Computed values

| compound | symmetry | case | theory | isotropic part of the surface stress tensor (positive for tension) [N/m] |
|---|---|---|---|---|
| MgNi2Sn(100) | Fm-3m | outermost layer half a layer of Ni, subsurface MgSn | DFT-r2SCAN | 0.2 |
| Si-III(211) | - | outermost layer Si, subsurface Si, Si and 2 Si | DFT-r2SCAN | 0.5 |
| YRuSi(001) | Pnma | outermost layer Y, subsurface Si | DFT-r2SCAN | 2.8 |
| AgTa2F12(100) | P-1 | outermost layer F, subsurface 2 F | r2SCAN+rVV10 | 0.1 |